First-principles data

Crystal & Symmetry & Theory & μ$_{p}$ in the basal plane of a uniaxial (tetragonal, trigonal or hexagonal) crystal [cm²/(V s)] \\
\hline
CdGaAsS & R3m & PBEsol, with HSE06's band energies & 450 \\